Computed values

Formula, Space group, Case, Method, Result
cubic CoSi (cobalt monosilicide), P213, "randomly distributed substitutional B on Si sites, 3.1 per 100 lattice sites, or 6% of the Si sites, begun with parallel moments", PBEsol, density ρ 6.86 g/cm³; volume change relative to the perfect crystal with the same number of lattice sites (uncertainty at least 0.5 percentage points) -1.4 %
monoclinic (P21/c) Hf0.5Zr0.5O2 with Ga on 3.12% and Sc on 3.12% of cation sites and compensating vacancies on 1.56% of O sites, -, "stress-free, one quasi-random Hf15Zr15GaScO63 cell", r²SCAN+rVV10, density ρ 7.775 g/cm³; effective polar optical phonon frequency 344 cm⁻¹
solid Zn(C17H32N3)2 (C17H32N3 has SMILES CCN(CC)C(=NC1CCCCC1)[N-]C1CCCCC1), -, "molecular crystal, space group P21/c, 4 formula units per primitive cell", rev-vdW-DF2, density ρ 1.199 g/cm³; lattice repeat distance along the unique axis 9.880 Å
solid W(C11H19N2)2(NtBu)Cl2 (C11H19N2 has SMILES CC(C)(C)c1cc(C(C)(C)C)[n-]n1), -, "molecular crystal, space group P21/c, 4 formula units per primitive cell, hypothetical packing copied from the Mo analogue, an ordered model of a disordered crystal", rev-vdW-DF2, density ρ 1.502 g/cm³; lattice repeat distance along the unique axis 17.072 Å